First-principles data

GGA-PBEsol predicts that carbon impurity at the CSL Σ5 (310)[001] symmetric tilt boundary in fcc iridium (one solute atom per 0.94 nm²) (remark: only its sign in r2SCAN was checked against measurements) has a free-surface minus interface segregation energy per solute atom (Rice-Wang, negative = embrittling), with the most stable site on either fracture surface of -0.91 eV.
GGA-PBEsol gives C at the bcc Mo Σ11 (332)[1$\bar{1}$0] symmetric tilt boundary (one solute atom per 0.93 nm²) (remark: only its sign in r2SCAN was checked against measurements) a Rice-Wang change in cleavage work per impurity atom (negative when embrittling), impurity left in place on cleavage of 0.87 eV.
GGA-PBEsol gives Cl impurity at the Σ9 (114)[1$\bar{1}$0] symmetric tilt grain boundary in face-centered cubic Cu (one solute atom per 1.08 nm²) (remark: only its sign in r2SCAN was checked against measurements) a Rice-Wang change in cleavage work per impurity atom (negative when embrittling), impurity left in place on cleavage of -2.21 eV.
RPBE predicts that interstitial B at a Σ11 (113)[1$\bar{1}$0] symmetric tilt grain boundary in C1-structured CoSi$_{2}$ (one solute atom per 0.94 nm²) (remark: not checked against measurements; the fracture surfaces are metastable) has a Rice-Wang change in cleavage work per impurity atom (negative when embrittling), impurity left in place on cleavage of 0.39 eV.
GGA-PBEsol predicts that the Si-for-Sc substitution at the coincidence-type interphase boundary between (111)-oriented Al$_{3}$Sc and (0001)-oriented Ti (one solute atom per 0.87 nm², matched at 1:4 surface cells, rotated by 0°, Ti strained by -1.6% and -1.6%) (remark: the same calculation in r2SCAN missed its lab check; an idealized interface, with no sites tried inside the Ti; the conductor would break within itself first) has a ΔW$_{sep}$ per solute atom (Rice-Wang), solute on the Al$_{3}$Sc fracture surface, negative for embrittlement of 0.99 eV.
RPBE predicts that aluminum impurity at the CSL Σ5 (310)[001] symmetric tilt boundary in fcc rhodium (one solute atom per 0.91 nm²) (remark: only its sign in r2SCAN was checked against measurements) has a free-surface minus interface segregation energy per solute atom (Rice-Wang, negative = embrittling), with the most stable site on either fracture surface of -0.07 eV.
r²SCAN predicts that P replacing Ni at the (110) twin boundary in NiSi with the MnP structure (one solute atom per 0.68 nm²) (remark: not checked against measurements; the fracture surfaces are metastable) has a free-surface minus interface segregation energy per solute atom (Rice-Wang, negative = embrittling), with the most stable site on either fracture surface of -2.97 eV, a change in work of separation per unit area (solute at its most stable site on either fracture surface) of -0.70 J m-2 and an E(solute at its most stable site on either fracture surface) − E(solute substituted in bulk NiSi) of -3.57 eV.
RPBE predicts that interstitial F at the Σ5 (310)[001] symmetric tilt grain boundary in θ-CuAl2 (one solute atom per 0.91 nm²) (remark: not checked against measurements) has a free-surface minus interface segregation energy per solute atom (Rice-Wang, negative = embrittling), with the most stable site on either fracture surface of -1.50 eV.
r²SCAN gives Cl substituting for Si at the coincidence interface of B20 CoSi(001) with bcc Ta(110) (one solute atom per 1.15 nm², matched at 6:15 surface cells, rotated by 1°, Ta strained by 2.7% and -3.2%) (remark: this method missed its lab check; an idealized interface, with no sites tried inside the Ta; the host has moments that may be an artifact; the interface was relaxed in a higher electronic state; the conductor would break within itself first) a Rice-Wang change in cleavage work per impurity atom (negative when embrittling), impurity left on the Ta side of the cleaved interface of -3.28 eV and a solute-induced change in work of separation, with the solute on the Ta side after fracture of -0.46 J m-2.
GGA-PBEsol gives Ru segregant at the Ti-terminated Cu(111)/TiN(111) coincidence interface (one solute atom per 0.66 nm², matched at 4:3 surface cells, rotated by 30°, TiN strained by -2.4% and -2.4%) (remark: the same calculation in r2SCAN missed its lab check; an idealized interface, with no sites tried inside the TiN; the conductor would break within itself first) a ΔW$_{sep}$ per solute atom (Rice-Wang), solute on the TiN fracture surface, negative for embrittlement of 0.26 eV.
GGA-PBEsol gives Cl substituting for Si at the coincidence interface of Si-terminated CoSi2(111) with bcc Ta(110) (one solute atom per 1.22 nm², matched at 5:8 surface cells, rotated by 24.7°, Ta strained by 0.5% and -1.5%) (remark: the same calculation in r2SCAN missed its lab check; an idealized interface, with no sites tried inside the Ta; the conductor would break within itself first) a ΔW$_{sep}$ per solute atom (Rice-Wang), solute on the CoSi$_{2}$ fracture surface, negative for embrittlement of -2.24 eV.
RPBE gives N sitting interstitially at the (131) twin boundary in TiSi$_{2}$ (C54 structure) (one solute atom per 0.73 nm², with a the shortest axis and c the longest) (remark: not checked against measurements) a Rice-Wang change in cleavage work per impurity atom (negative when embrittling), impurity left in place on cleavage of -0.90 eV.
RPBE+D4 predicts that Cl substituting for Al at the coincidence interface of Al3Sc(111) with two sheets of graphene (one solute atom per 0.87 nm², matched at 3:16 surface cells, rotated by 30°, graphene strained by 1.8% and 1.8%) (remark: the same calculation in r2SCAN missed its lab check; an idealized interface, with no sites tried inside the graphene) has a ΔW$_{sep}$ per solute atom (Rice-Wang), solute on the Al$_{3}$Sc fracture surface, negative for embrittlement of -0.58 eV.
GGA-PBEsol gives oxygen segregated at the Ir(111)∥TiN(001) coincidence interface (one solute atom per 1.02 nm², matched at 16:11 surface cells, rotated by 4.3°, TiN strained by 3.6% and 0.3%) (remark: the same calculation in r2SCAN missed its lab check; an idealized interface, with no sites tried inside the TiN) a Rice-Wang change in cleavage work per impurity atom (negative when embrittling), impurity left on the Ir side of the cleaved interface of -1.40 eV.
r²SCAN gives Si dopant at the coincident-lattice interphase boundary between Rh(111) and body-centred cubic Ta(110) (one solute atom per 0.75 nm², matched at 6:5 surface cells, rotated by 19.5°, Ta strained by -0.4% and -2.4%) (remark: this method missed its lab check; an idealized interface, with no sites tried inside the Ta; the host has moments that may be an artifact; the conductor would break within itself first) a Rice-Wang change in cleavage work per impurity atom (negative when embrittling), impurity left on the Ta side of the cleaved interface of 0.82 eV and a solute-induced change in work of separation, with the solute on the Ta side after fracture of 0.18 J m-2.
r²SCAN predicts that molybdenum atom in place of aluminum at the Σ5 [001](210) symmetric tilt grain boundary in L12 Al$_{3}$Sc (one solute atom per 1.12 nm²) (remark: not checked against measurements) has a free-surface minus interface segregation energy per solute atom (Rice-Wang, negative = embrittling), with the most stable site on either fracture surface of 0.55 eV, a change in work of separation per unit area (solute at its most stable site on either fracture surface) of 0.08 J m-2 and an E(solute at its most stable site on either fracture surface) − E(solute substituted in bulk Al$_{3}$Sc) of -0.30 eV.
GGA-PBEsol predicts that interstitial N at the coincidence interface of tetragonal MoSi2(110) with Ru(0001) (one solute atom per 1.24 nm², matched at 7:19 surface cells, rotated by 4.2°, Ru strained by 1.6% and 1.3%) (remark: the same calculation in r2SCAN missed its lab check; an idealized interface, with no sites tried inside the Ru; the conductor would break within itself first) has a Rice-Wang change in cleavage work per impurity atom (negative when embrittling), impurity left on the Ru side of the cleaved interface of -1.76 eV.
r²SCAN predicts that C-for-Si substitution at the CSL interface of B20 CoSi(001) and TiN(111) (N-terminated) (one solute atom per 1.15 nm², matched at 6:15 surface cells, rotated by 0°, TiN strained by 1.5% and -2.4%) (remark: this method missed its lab check; an idealized interface, with no sites tried inside the TiN; may not be fully relaxed; the host has moments that may be an artifact; the interface was relaxed in a higher electronic state) has a ΔW$_{sep}$ per solute atom (Rice-Wang), solute on the CoSi fracture surface, negative for embrittlement of 0.66 eV and a solute-induced change in the work of separation per unit area, with the solute left on the CoSi fracture surface of 0.09 J m-2.
RPBE+D4 gives N at the Ru(0001)/bilayer graphene coincidence interface (one solute atom per 0.82 nm², matched at 13:16 surface cells, rotated by 13.9°, graphene strained by -1% and -1%) (remark: the same calculation in r2SCAN missed its lab check; an idealized interface, with no sites tried inside the graphene) a Rice-Wang work-of-separation change ΔW$_{sep}$ per segregated atom ending up on the exposed graphene (positive if strengthening) of 4.70 eV.
RPBE predicts that Hg impurity at the Σ7 (321)[$\bar{1}$11] symmetric tilt grain boundary of face-centered cubic Al (one solute atom per 1.19 nm²) (remark: only its sign in r2SCAN was checked against measurements) has a Rice-Wang change in cleavage work per impurity atom (negative when embrittling), impurity left in place on cleavage of -0.73 eV.
r²SCAN predicts that Cl at the coincidence boundary between Mo (110) and Ru (0001) (one solute atom per 1.05 nm², matched at 15:16 surface cells, rotated by 24.7°, Ru strained by 3% and 0.9%) (remark: this method missed its lab check; an idealized interface, with no sites tried inside the Ru) has a Rice-Wang change in cleavage work per impurity atom (negative when embrittling), impurity left on the Ru side of the cleaved interface of -4.51 eV and a solute-induced change in work of separation, with the solute on the Ru side after fracture of -0.69 J m-2.
RPBE predicts that P substituting for Si at the (211) twin boundary in C11b WSi2 (one solute atom per 0.85 nm²) (remark: not checked against measurements) has a free-surface minus interface segregation energy per solute atom (Rice-Wang, negative = embrittling), with the most stable site on either fracture surface of -0.72 eV.
RPBE+D4 predicts that S substituting for Si at the coincidence interface of tetragonal MoSi2(110) with two sheets of graphene (one solute atom per 0.71 nm², matched at 4:13 surface cells, rotated by 13.9°, graphene strained by 2.1% and 1.8%) (remark: the same calculation in r2SCAN missed its lab check; an idealized interface, with no sites tried inside the graphene) has a ΔW$_{sep}$ per solute atom (Rice-Wang), solute on the MoSi$_{2}$ fracture surface, negative for embrittlement of -0.67 eV.
GGA-PBEsol predicts that S substituting for Si at the coincidence interface of tetragonal MoSi2(110) with Ti-terminated TiN(111) (one solute atom per 0.71 nm², matched at 4:9 surface cells, rotated by 0.1°, TiN strained by 0.9% and 0.6%) (remark: the same calculation in r2SCAN missed its lab check; an idealized interface, with no sites tried inside the TiN; the conductor would break within itself first) has a ΔW$_{sep}$ per solute atom (Rice-Wang), solute on the TiN fracture surface, negative for embrittlement of -2.25 eV.